{"formula": "NiClI", "sg": "R3m, No. 160", "case": "free-standing 2D crystal, N = 3 layers", "xc": "optB88-vdW", "magnetic moment per atom [μB/atom]": 0.7}
{"formula": "2H-BaMnO₃", "sg": "P6₃/mmc, No. 194", "xc": "DFT-PBEsol", "magnetic moment per atom [μB/atom]": 0.6}
{"formula": "Heusler Ru₂FeSi", "xc": "DFT-PBEsol", "magnetic moment per atom [μB/atom]": 0.9}
{"formula": "Co", "sg": "Fm3̄m, No. 225", "case": "(1 1 0) surface plane, 12.4 Å thick film", "xc": "DFT-PBE", "magnetic moment per atom [μB/atom]": 1.7}